Calculated properties

r²SCAN+rVV10 predicts that the TaIr3(100) (Pm-3m)/PaAs(100) (Fm-3m) interface has a work per unit area to separate the interface into two free surfaces of 4.45 J m-2, a shortest nearest-neighbour distance across the interface of 2.48 angstrom and a work function of TaIr3 minus that of PaAs of 1.67 eV. r²SCAN+rVV10 predicts that the Ti2AlN(0001) (P63/mmc)/SiGe(110) (F-43m) interface (remark: this method failed a lab check: work of separation) has a work per unit area to separate the interface into two free surfaces of 3.84 J m-2. r²SCAN+rVV10 gives Fm-3m LiF(100) on I41/amd HfSiO4(100) a work per unit area to separate the interface into two free surfaces of 0.887 J m-2, a shortest nearest-neighbour distance across the interface of 1.85 angstrom and an interface dipole potential step ΔV of -2.26 eV. r²SCAN+rVV10 predicts that Pnma NaMgF3(010) on R-3 La4Ti3O12(10-14) has a work per unit area to separate the interface into two free surfaces of 1.06 J m-2, a shortest nearest-neighbour distance across the interface of 1.93 angstrom and an interface dipole potential step ΔV of -0.299 eV. r²SCAN+rVV10 predicts that the MgF2(100) (P42/mnm)/La2Hf2O7(110) (Fd-3m) interface has a work per unit area to separate the interface into two free surfaces of 0.628 J m-2, a shortest nearest-neighbour distance across the interface of 1.91 angstrom and an interface dipole potential step ΔV of 0.859 eV. r²SCAN+rVV10 gives the LiCl(100) (Fm-3m)/Ba2ZrS4(001) (I4/mmm) interface a work per unit area to separate the interface into two free surfaces of 0.403 J m-2, a shortest nearest-neighbour distance across the interface of 2.44 angstrom and an interface dipole potential step ΔV of 0.580 eV. r²SCAN+rVV10 predicts that the Al2O3(100) (C2/m)/BaSrTi2O6(110) (I4mm) [perovskite (100)] interface has a work per unit area to separate the interface into two free surfaces of 1.90 J m-2, a shortest nearest-neighbour distance across the interface of 1.97 angstrom and an interface dipole potential step ΔV of 0.652 eV. r²SCAN+rVV10 gives the Au(111) (Fm-3m)/NdAlO3(0001) (R-3c) interface, coincidence cell 4 (remark: this method failed a lab check: work of separation) a work per unit area to separate the interface into two free surfaces of 0.670 J m-2. r²SCAN+rVV10 predicts that Fm-3m TiN(100) on Fm-3m Cu(111) has a work per unit area to separate the interface into two free surfaces of 1.82 J m-2, a shortest nearest-neighbour distance across the interface of 2.11 angstrom and a work function of TiN minus that of Cu of -2.09 eV. r²SCAN+rVV10 predicts that the NdScO3(100) (Pnma)/SrTiO3(110) (Pm-3m) interface has a work per unit area to separate the interface into two free surfaces of 2.94 J m-2, a shortest nearest-neighbour distance across the interface of 1.98 angstrom and an interface dipole potential step ΔV of -0.284 eV. r²SCAN+rVV10 gives Pd(111) bonded to ZrO2-terminated BaZrO3(001) (remark: this method failed a lab check: a work of adhesion's change between two substrates) a reversible work per unit area to separate the interface into two free surfaces of 1.37 J m-2, a work of adhesion W_ad (at most 2γ_metal) of 1.37 J m-2 and a contact angle of 106 deg. r²SCAN+rVV10 predicts that the Co2FeSi(111) (Fm-3m)/CdCl2(0001) (R-3m) interface (remark: this method failed a lab check: work of separation) has a work per unit area to separate the interface into two free surfaces of 0.606 J m-2.